DFT results

formula & system & theory & remark & initial-state O 1s core-level shift (CLS) from the mean O binding energy in the defect-free film [eV] & initial-state O 1s core-level binding energy shift relative to the same atom in the defect-free structure [eV] \\
\hline
amorphous InGaZnO4 with a low mass density of 5.24 g cm⁻³ & O atom (bonded to 1 In, 2 Ga and 1 Zn; 3.37 Å from the defect) at an O vacancy holding one H (charge +1; as H on metal; the missing O was bonded to 2 In and 2 Zn; nearest metals Zn at 1.7 Å, In at 2.3 Å, Zn at 2.4 Å, In at 2.8 Å and Zn at 4.3 Å) & r²SCAN & not checked against measurements; a learned potential made the glass; includes a lasting rearrangement of the glass; without the cell's charged background, about 0.2 eV higher per unit of positive charge; with the core hole its sign may differ & 0.08 & 0.11 \\
amorphous 3:1:2 indium-gallium-zinc oxide & O atom (bonded to 1 In, 1 Ga and 1 Zn; 3.53 Å from the defect) at interstitial H (charge +1; as a hydroxyl; nearest metals In at 2.5 Å, Zn at 2.5 Å, Zn at 2.5 Å, Ga at 2.7 Å and Ga at 3.0 Å) & r²SCAN & not checked against measurements; a learned potential made the glass; without the cell's charged background, about 0.2 eV higher per unit of positive charge; with the core hole its sign may differ & -0.18 & -0.03 \\
amorphous Ga2O3 & O atom (bonded to 3 Ga; 2.64 Å from the defect) at interstitial H (charge +1; as a hydroxyl; nearest metals Ga at 2.4 Å, Ga at 2.4 Å, Ga at 2.7 Å, Ga at 2.7 Å and Ga at 2.7 Å) & r²SCAN & not checked against measurements; a learned potential made the glass; without the cell's charged background, about 0.2 eV higher per unit of positive charge; with the core hole its sign may differ & 0.42 & 0.21 \\